Calculated properties

* CsSnF2Br (Cm, #8): DFT-r2SCAN hole effective mass mh* harmonically averaged over directions 0.840 m_e